Sc$_4$PtCu$_2$Al [R$\bar{3}$m]; r²SCAN; per-atom electron population of the occupied Al(3p) states: 2.8; normalized first moment of the occupied Al 3p projected density of states about E$_F$: -2.28 eV